Q: What does binary-encounter-Bethe (BEB) theory on G0W0 levels//ωB97X-D3(BJ) give for gaseous NbF5(C2H4) (name: (ethylene)pentafluoroniobium) (remark: not checked against measurements)?
A: The total electron-impact ionization cross section Q_ion(12 eV) is 0.00737 Å², the total electron-impact ionization cross section Q_ion(15 eV) is 0.319 Å², the total electron-impact ionization cross section Q_ion(20 eV) is 2.70 Å², the total electron-impact ionization cross section Q_ion(30 eV) is 7.36 Å², the total electron-impact ionization cross section Q_ion(50 eV) is 12.1 Å² and the total electron-impact ionization cross section Q_ion(70 eV) is 14.0 Å².

Q: What does binary-encounter-Bethe (BEB) theory on G0W0 levels//ωB97X-D3(BJ) give for gaseous TiF3(NH2) (name: amidotrifluorotitanium) (remark: not checked against measurements)?
A: The total electron-impact ionization cross section Q_ion(12 eV) is 0.0739 Å², the total electron-impact ionization cross section Q_ion(15 eV) is 0.348 Å², the total electron-impact ionization cross section Q_ion(20 eV) is 1.98 Å², the total electron-impact ionization cross section Q_ion(30 eV) is 4.82 Å², the total electron-impact ionization cross section Q_ion(50 eV) is 7.71 Å² and the total electron-impact ionization cross section Q_ion(70 eV) is 8.90 Å².

Q: What does binary-encounter-Bethe (BEB) theory on G0W0 levels//ωB97X-D3(BJ) give for gaseous CFBr3 (name: tribromofluoromethane) (remark: not checked against measurements)?
A: The total electron-impact ionization cross section Q_ion(12 eV) is 0.488 Å², the total electron-impact ionization cross section Q_ion(15 eV) is 2.69 Å², the total electron-impact ionization cross section Q_ion(20 eV) is 6.12 Å², the total electron-impact ionization cross section Q_ion(30 eV) is 10.7 Å², the total electron-impact ionization cross section Q_ion(50 eV) is 14.2 Å² and the total electron-impact ionization cross section Q_ion(70 eV) is 14.8 Å².

Q: What does binary-encounter-Bethe (BEB) theory on G0W0 levels//ωB97X-D3(BJ) give for gaseous Ta(vinyl)F4 (name: tetrafluoro(vinyl)tantalum) (remark: not checked against measurements)?
A: The total electron-impact ionization cross section Q_ion(12 eV) is 0.0886 Å², the total electron-impact ionization cross section Q_ion(15 eV) is 0.674 Å², the total electron-impact ionization cross section Q_ion(20 eV) is 2.97 Å², the total electron-impact ionization cross section Q_ion(30 eV) is 7.19 Å², the total electron-impact ionization cross section Q_ion(50 eV) is 11.3 Å² and the total electron-impact ionization cross section Q_ion(70 eV) is 12.8 Å².

Task: estimate the binary-encounter-Bethe (BEB) theory on G0W0 levels//ωB97X-D3(BJ) result for gaseous CdBr2 (name: cadmium dibromide) (remark: not checked against measurements).
Answer: total electron-impact ionization cross section Q_ion(12 eV) 0.673 Å², total electron-impact ionization cross section Q_ion(15 eV) 2.90 Å², total electron-impact ionization cross section Q_ion(20 eV) 5.87 Å², total electron-impact ionization cross section Q_ion(30 eV) 9.77 Å², total electron-impact ionization cross section Q_ion(50 eV) 12.5 Å² and total electron-impact ionization cross section Q_ion(70 eV) 12.8 Å²

Task: estimate the binary-encounter-Bethe (BEB) theory on G0W0 levels//ωB97X-D3(BJ) result for gaseous c-C4H2F4 (name: 3,3,4,4-tetrafluorocyclobutene) (remark: not checked against measurements).
Answer: total electron-impact ionization cross section Q_ion(12 eV) 0.00184 Å², total electron-impact ionization cross section Q_ion(15 eV) 0.419 Å², total electron-impact ionization cross section Q_ion(20 eV) 2.01 Å², total electron-impact ionization cross section Q_ion(30 eV) 5.65 Å², total electron-impact ionization cross section Q_ion(50 eV) 9.61 Å² and total electron-impact ionization cross section Q_ion(70 eV) 11.2 Å²

Task: estimate the binary-encounter-Bethe (BEB) theory on G0W0 levels//ωB97X-D3(BJ) result for gaseous InClI2 (name: chlorodiiodoindium) (remark: not checked against measurements).
Answer: total electron-impact ionization cross section Q_ion(12 eV) 1.33 Å², total electron-impact ionization cross section Q_ion(15 eV) 4.66 Å², total electron-impact ionization cross section Q_ion(20 eV) 9.16 Å², total electron-impact ionization cross section Q_ion(30 eV) 14.3 Å², total electron-impact ionization cross section Q_ion(50 eV) 17.6 Å² and total electron-impact ionization cross section Q_ion(70 eV) 17.7 Å²

Task: estimate the binary-encounter-Bethe (BEB) theory on G0W0 levels//ωB97X-D3(BJ) result for gaseous AlF3(py) (name: trifluoro(pyridine)aluminium) (remark: not checked against measurements).
Answer: total electron-impact ionization cross section Q_ion(12 eV) 0.0988 Å², total electron-impact ionization cross section Q_ion(15 eV) 0.949 Å², total electron-impact ionization cross section Q_ion(20 eV) 4.18 Å², total electron-impact ionization cross section Q_ion(30 eV) 9.83 Å², total electron-impact ionization cross section Q_ion(50 eV) 15.4 Å² and total electron-impact ionization cross section Q_ion(70 eV) 17.2 Å²

Task: estimate the binary-encounter-Bethe (BEB) theory on G0W0 levels//ωB97X-D3(BJ) result for gaseous Zr(SH)4 (name: tetrakis(sulfanyl)zirconium) (remark: not checked against measurements).
Answer: total electron-impact ionization cross section Q_ion(12 eV) 1.54 Å², total electron-impact ionization cross section Q_ion(15 eV) 5.10 Å², total electron-impact ionization cross section Q_ion(20 eV) 10.6 Å², total electron-impact ionization cross section Q_ion(30 eV) 17.2 Å², total electron-impact ionization cross section Q_ion(50 eV) 21.4 Å² and total electron-impact ionization cross section Q_ion(70 eV) 21.6 Å²

Task: estimate the binary-encounter-Bethe (BEB) theory on G0W0 levels//ωB97X-D3(BJ) result for gaseous SnF4(py) (name: tetrafluoro(pyridine)tin) (remark: not checked against measurements).
Answer: total electron-impact ionization cross section Q_ion(12 eV) 0.0977 Å², total electron-impact ionization cross section Q_ion(15 eV) 1.00 Å², total electron-impact ionization cross section Q_ion(20 eV) 4.56 Å², total electron-impact ionization cross section Q_ion(30 eV) 10.8 Å², total electron-impact ionization cross section Q_ion(50 eV) 17.0 Å² and total electron-impact ionization cross section Q_ion(70 eV) 19.1 Å²

Task: estimate the binary-encounter-Bethe (BEB) theory on G0W0 levels//ωB97X-D3(BJ) result for gaseous NHiPr (name: isopropylaminyl radical) (remark: not checked against measurements).
Answer: total electron-impact ionization cross section Q_ion(12 eV) 0.199 Å², total electron-impact ionization cross section Q_ion(15 eV) 1.08 Å², total electron-impact ionization cross section Q_ion(20 eV) 3.48 Å², total electron-impact ionization cross section Q_ion(30 eV) 7.14 Å², total electron-impact ionization cross section Q_ion(50 eV) 10.2 Å² and total electron-impact ionization cross section Q_ion(70 eV) 10.9 Å²

Q: What does binary-encounter-Bethe (BEB) theory on G0W0 levels//ωB97X-D3(BJ) give for gaseous SeOBr2 (name: dibromooxoselenium) (remark: not checked against measurements)?
A: The total electron-impact ionization cross section Q_ion(12 eV) is 0.460 Å², the total electron-impact ionization cross section Q_ion(15 eV) is 2.40 Å², the total electron-impact ionization cross section Q_ion(20 eV) is 5.67 Å², the total electron-impact ionization cross section Q_ion(30 eV) is 9.83 Å², the total electron-impact ionization cross section Q_ion(50 eV) is 13.0 Å² and the total electron-impact ionization cross section Q_ion(70 eV) is 13.5 Å².